amorphous-phase InGaZnO4, In atom (neighbours O at 2.07, 2.13, 2.14, 2.17 and 2.34 Å; nearest metal Ga at 3.28 Å; 5.01 Å from the defect) at an O vacancy (charge +1; the missing O was bonded to 1 In and 3 Zn; nearest metals Zn at 1.9 Å, Zn at 2.1 Å, In at 2.1 Å, Zn at 2.5 Å and Ga at 3.3 Å) by r²SCAN (remark: not checked against measurements; a learned potential made the glass; it may ionize in a larger cell; this method's Ga and In couplings were 30 to 70% too small in two measured radicals; the isotropic part lacks core polarization; this form is never the stable one in HSE06) -> ¹¹⁵In Fermi contact hyperfine coupling 163 MHz, smallest-magnitude principal value of the ¹¹⁵In hyperfine tensor 161 MHz, ¹¹⁵In hyperfine coupling tensor principal component (intermediate in magnitude) 161 MHz, ¹¹⁵In HFCC (largest-magnitude principal component) 166 MHz